harmonic transition-state theory on r²SCAN+rVV10//rev-vdW-DF2 predicts that CH2CH* → C2H2* + H* on Rh(211) (remark: the same calculation in rev-vdW-DF2 missed its lab check on barriers; the slab's lower magnetic state isn't used) has a log10 of the forward rate constant in s⁻¹ at 200 °C of 11.9, a log10 of the forward rate constant in s⁻¹ at 300 °C of 12.1, a log10 of the forward rate constant in s⁻¹ at 400 °C of 12.1 and a log10 of the reverse rate constant in s⁻¹ at 300 °C, per site at unit coverages of 5.6.
r²SCAN+rVV10 predicts that Ni(MeCp)2 adsorbed on hydroxylated α-Al2O3(0001), with 15.3 bridging OH per nm² (associative (non-dissociative) adsorption at 0.73 nm⁻²) (remark: not checked against measurements) has a ΔE_ads (negative means binding) of -0.80 eV.